Simulation summary

r2SCAN predicts that Al5GaSbAs5 (Pmm2, orthorhombic) has an energy of formation of -0.53 eV/atom.
HSE06 gives Cu2SiTe3 (Imm2) an energy of formation of -0.19 eV/atom.
TM gives W2Co8NiGa (P3m1) (remark: doubtful: it includes the strain energy of another functional's geometry) an energy of formation of 0.06 eV/atom.
AM05 gives CoMo2W (R-3m, rhombohedral) (remark: doubtful: it includes the strain energy of another functional's geometry) an energy of formation of 0.39 eV/atom.
PBEsol predicts that Fe2YGe2 (I4/mmm, tetragonal) (remark: doubtful: it relaxed to a cell whose proportions differ from the given one's by over 8%) has an energy of formation of -0.53 eV/atom.
r2SCAN gives Zn4CdMgO6 (P3, trigonal) (remark: doubtful: it includes the strain energy of another functional's geometry) an energy of formation of -1.79 eV/atom.
SCAN predicts that Al2TiO5 (Pnnm) (remark: doubtful: it includes the strain energy of another functional's geometry) has an energy of formation of -3.30 eV/atom. In experiments on Al2TiO5 (rhomb, Cmcm), the formation enthalpy is -2607.1 kJ/mol (298 K).
HSE06 gives W3Pt (Pm-3n) an energy of formation of 0.07 eV/atom.
RPA@PBEsol gives MoNi (Pm-3m, cubic) (remark: doubtful: it includes the strain energy of another functional's geometry) an energy of formation of 0.30 eV/atom.
LDA gives Zr2I5Cl (Amm2, orthorhombic) an energy of formation of -1.47 eV/atom.
PBEsol gives rutile SnO2 an energy of formation of -1.78 eV/atom. Experiment gives SnO2 (P42/mnm) a formation enthalpy of -580.7 kJ/mol, or -2.006 eV/atom (tetragonal, 298 K).
r2SCAN gives Hg3PbSe3Te (Pmm2, orthorhombic) an energy of formation of -0.26 eV/atom.
BEEF-vdW gives Ni2Pd2GeSi (P4mm, tetragonal) an energy of formation of -0.52 eV/atom.
PBEsol gives Sn2Pd2Ca (I4/mmm, tetragonal) an energy of formation of -0.66 eV/atom.
r²SCAN+D3(BJ) gives La2AsN (P4/mmm) an energy of formation of -1.35 eV/atom.
PET-OMAD-S (machine-learned potential) predicts that Ga2In3BSb6 (P3m1, trigonal) has an energy of formation of 0.12 eV/atom.
HSE06+D3(BJ) gives C6H8Al2O4 (P-1, triclinic) (remark: doubtful: it includes the strain energy of another functional's geometry) an energy of formation of -0.78 eV/atom.
MACE-MPA-0 (machine-learned potential) predicts that Rh2SrBa3O8 (P-3m1, trigonal) has an energy of formation of -1.83 eV/atom.
r2SCAN predicts that LaAu2ScO4 (C2/m) has an energy of formation of -2.39 eV/atom.
HSE06 gives SnAg2Pd3 (Cmmm, orthorhombic) (remark: doubtful: it includes the strain energy of another functional's geometry) an energy of formation of -0.42 eV/atom.
HSE06 predicts that NbRbO3 (R3m, rhombohedral) has an energy of formation of -2.51 eV/atom.
PET-OMAD-S (machine-learned potential) gives Sc8Au6ZnIn (C2/m) an energy of formation of -0.74 eV/atom.
PBEsol predicts that Bi2In2Au5 (P-3m1, trigonal) has an energy of formation of -0.05 eV/atom.
PBEsol gives AlNiFeTi (F-43m, cubic) an energy of formation of -0.56 eV/atom.